Calculated properties

## WSTe, two-dimensional structure, two layers, parallel, S over W
DFT (LDA) results
adhesion energy between the two layers: 0.242 J/m^2